DFT results

Within r2SCAN+SOC, a PtVB(001) slab [Cmcm] (7.3 Å thick) (remark: doubtful: it includes the strain energy of another functional's geometry) is found to have a specific surface energy of 2.93 J m⁻².